Co2PtNi2 [No. 160] was studied in EAM (force field), where its B0 equals 179 GPa.

Experiment gives W (Im-3m) a bulk modulus of 307 GPa. W [Im-3m] was studied in EAM (force field), where its B0 equals 308 GPa.

Within PET-OMat-S (machine-learned potential), Pt2VSi [No. 11] is found to have a B0 of 140 GPa.

Within PET-OMAD-S (machine-learned potential), ordered Ta0.5Nb0.5N [No. 7] is found to have a B0 of 306 GPa.